First-principles data

Q: What does r2SCAN+rVV10 give for GaLiCs₂As₂ in Ibam?
A: The distance to the next valence band is 0.08 eV.

Q: What does r2SCAN+rVV10 give for bismuth pentafluoride in I4/m?
A: The electrons per atom (filled shells, Bi 6s) is 0.9, the band centre from the valence band top (filled shells, Bi 6s) is -7.77 eV, the electrons per atom (filled shells, Bi 6p) is 0.8, the band centre from the valence band top (filled shells, Bi 6p) is -3.17 eV, the electrons per atom (filled shells, F 2p) is 5.5 and the band centre from the valence band top (filled shells, F 2p) is -1.30 eV.

Q: What does hybrid DFT (HSE06) give for UAu₂K₂Se₄ in C2/m?
A: The computed band gap is 1.21 eV.

Task: estimate the DFT (r2SCAN) result for Pt2AuZn5 in I4/mmm.
Answer: reflectance (450 nm) 47 %, reflectance (550 nm) 76 %, reflectance (633 nm) 81 % and reflectance (650 nm) 82 %